## P-6m2 WC(11-20) on P42/mmc PtS(101)
r2SCAN+rVV10 with HSE06 band edges results
remark: this method failed a lab check: a barrier's change between two metals on one substrate
Schottky barrier height for electrons: 0.68 eV
Schottky barrier height for holes: 0.89 eV

## NbRuSb(110) (F-43m)/MgSc2S4(110) (Fd-3m) interface
r2SCAN+rVV10 with HSE06 band edges results
ΔE_v (NbRuSb relative to MgSc2S4): 2.20 eV
ΔE_c (NbRuSb relative to MgSc2S4): 0.58 eV

## NiAl(110) on Hf-ended SrHfO3(101)
r2SCAN+rVV10 results
interlayer distance at the interface: 2.09 Å

## substitutional Te impurity (Ge or Si site) at the Ge-on-Si(001) interface, 1.69×10¹⁴ cm⁻²
r2SCAN meta-GGA results
site energy w.r.t. the main interface site (substitutional, bulk-like Ge): 0.12 eV

## TiC(100) (Fm-3m)/Ac(100) (Fm-3m)
r2SCAN+rVV10 results
work of separation (WoS): 1.87 J/m^2
closest atomic contact across the interface: 2.70 Å
work function of TiC minus that of Ac: 2.02 eV

## PtGeSe(010) (Pca21)/BiOBr(001) (P4/nmm)
r2SCAN+rVV10 results
work of separation (WoS): 0.25 J/m^2
closest atomic contact across the interface: 3.43 Å
interfacial dipole energy: 0.12 eV

## Rh(001) on BaO-ended BaTiO3(001) (cubic perovskite structure)
r2SCAN+rVV10 results
remark: the interface didn't stay intact; this method failed a lab check: a work of adhesion's change between two substrates
interfacial cleavage energy: 1.01 J/m^2
W_adh (upper limit 2 × metal surface energy): 1.01 J/m^2
Young–Dupré contact angle: 132 degrees

## CdZnTe2(100) (P-4m2) [zincblende (110)]/AgAlTe2(110) (I-42d), coincidence cell 4
r2SCAN+rVV10 results
interfacial separation energy per unit area: 0.21 J/m^2
minimum atom–atom separation across the interface: 2.71 Å
dipole at the interface: -0.10 eV

## crystalline Zr3Lu on amorphous ZrO2 with 4.5 O/nm² between them
r2SCAN with HSE06 band edges results
remark: a learned potential made the glass; doubtful
Schottky barrier height for holes: 4.298 eV

## Nb5Si3 on top of InAs(100)
r2SCAN meta-GGA results
interfacial energy: 0.54 J/m^2

## β-Al0.25In0.25Ga1.5O3/β-(AlxGa1−x)2O3 (x = 0.375) heterojunction, pseudomorphic on β-Ga2O3(−201)
a dielectric-dependent hybrid with spin–orbit coupling results
ΔE_c (β-Al0.75Ga1.25O3 relative to β-Al0.25In0.25Ga1.5O3): 0.457 eV
computed band gap E_g of β-Al0.25In0.25Ga1.5O3: 5.051 eV
computed band gap E_g of β-Al0.75Ga1.25O3: 5.731 eV

## amorphous Be0.7Mg0.3O0.73N0.18 on InAs
r2SCAN meta-GGA results
remark: a learned potential made the glass; this method failed its lab check
density ρ of the insulating film: 2.479 g/cm3
ε_inf (insulator): 2.976

## Sr3SiO5(101) (P4/ncc)/Cs2PtCl6(111) (Fm-3m)
r2SCAN+rVV10 results
work of separation (WoS): 0.61 J/m^2
closest atomic contact across the interface: 2.76 Å
interfacial dipole energy: -0.11 eV

## TiSi2(001) (Fddd)/FeBO3(0001) (R-3c)
r2SCAN+rVV10 results
closest atomic contact across the interface: 1.79 Å
interfacial dipole energy: -2.46 eV

## SrBi2Ta2O9(100) (Cmc21)/FeS2(100) (Pa-3) interface
r2SCAN+rVV10 with HSE06 band edges results
ΔE_v (SrBi2Ta2O9 relative to FeS2): -1.26 eV
ΔE_c (SrBi2Ta2O9 relative to FeS2): 0.24 eV

## PbSnxTi1−xO3 (x = 0.75)/BaxPb1−xHfO3 (x = 0.5) heterojunction, pseudomorphic on PbSn0.75Ti0.25O3(001)
a dielectric-dependent hybrid with spin–orbit coupling results
ΔE_v (PbSn0.75Ti0.25O3 relative to Ba0.5Pb0.5HfO3): 0.089 eV
computed band gap E_g of PbSn0.75Ti0.25O3: 3.455 eV
computed band gap E_g of Ba0.5Pb0.5HfO3: 3.964 eV